Calculated properties

[HSEsol] orthorhombic PdAg2Br6 [Pnnm]: ΔH_f = -0.4 eV/atom
[r²SCAN+U] monoclinic Ta2MnO5F2 [C2/c]: ΔH_f = -3.1 eV/atom
[r2SCAN meta-GGA] tetragonal FeMnCu2S4 [I-42m]: ΔH_f = -0.6 eV/atom
[DFT (PBE)] BaU2S4 [I-42d]: ΔH_f = -1.5 eV/atom
[r²SCAN+rVV10] monoclinic NH4WCl4 [C2]: ΔH_f = -0.8 eV/atom
[DFT (PBE)] orthorhombic SiO2 [Cmcm]: ΔH_f = -2.5 eV/atom; vs measured: SiO2 (phase not stated): formation enthalpy = -911 kJ/mol (298 K, crystalline)
[r²SCAN+rVV10] Cs2NaYI6 [Fm-3m]: ΔH_f = -1.7 eV/atom
[DFT (PBE)] monoclinic TaMg2N3 [Cc]: ΔH_f = -1.1 eV/atom
[r2SCAN meta-GGA] GdY2H4 [R-3m]: ΔH_f = -0.7 eV/atom
[r²SCAN+rVV10] monoclinic MnSb2S4: ΔH_f = -0.5 eV/atom
[DFT (PBE)] rhombohedral SnNiCo4Mn4 [R-3m]: ΔH_f = 0.0 eV/atom
[r2SCAN meta-GGA] tetragonal Ga2CuSc2Li3 [I-42d]: ΔH_f = -0.3 eV/atom
[r²SCAN+U] K2Cr2O5 [C2/m]: ΔH_f = -2.0 eV/atom
[r2SCAN meta-GGA] Eu2Pt2In [C2/c]: ΔH_f = -1.0 eV/atom
[r²SCAN+U] monoclinic MnCoF4 [C2/m]: ΔH_f = -2.6 eV/atom
[r²SCAN+rVV10] Au4I5Br [P1]: ΔH_f = 0.0 eV/atom
[DFT (PBE)] LaCoSi [P213]: ΔH_f = -0.6 eV/atom
[r2SCAN meta-GGA] Mg2Ti3F15 [P2/m]: ΔH_f = -3.7 eV/atom
[r2SCAN meta-GGA] monoclinic MgCaRb3SbO6 [C2]: ΔH_f = -2.1 eV/atom
[r²SCAN+rVV10] cotunnite-type SnCl2: ΔH_f = -1.2 eV/atom; vs measured: formation enthalpy = -325 kJ/mol, or -1.12 eV/atom (298 K)
[r2SCAN meta-GGA] tetragonal Fe2CeSi2 [I4/mmm], treated as non-magnetic: ΔH_f = -0.5 eV/atom
[r2SCAN meta-GGA] orthorhombic GaPtRuSc6 [Immm]: ΔH_f = -0.7 eV/atom
[r2SCAN meta-GGA] tetragonal Al4PtRh3 [I4/mmm]: ΔH_f = -1.1 eV/atom
[r2SCAN meta-GGA] trigonal Cs2TcP2O8 [P-3]: ΔH_f = -2.3 eV/atom